Computed values

- Rh (space group Fm-3m), Mn-Mn pair (Mn on Rh's site), 108-site supercell, 4.65 Å apart, on lattice sites 4.66 Å apart, sharing 2 host neighbours, antiparallel moments: r²SCAN (remark: this method missed its lab check on indium's pairs in Cu and Ag; this functional magnetizes the host in some of these cells, perhaps spuriously) binding energy (positive if they attract) -0.002 eV
- one F atom on free-standing graphene with a four-atom hole (one C and its three neighbours) whose 6 rim atoms each carry one H: rev-vdW-DF2 on r2SCAN+rVV10 geometries (remark: barely checked against measurements) binding energy (at its deepest site, against the free atom, positive if bound) 3.47 eV, energy relative to ½ F2 (at its deepest site) -2.29 eV, energy relative to an adatom on the pristine sheet (at its deepest site) -1.58 eV